DFT results

Cs2PbBr4Cl2 in I4/mmm by r2SCAN+rVV10 -> volume per atom 34.1 A^3/atom
KY(SO4)2 in P-3m1 by r²SCAN -> magnetic moment 0.00 μB per atom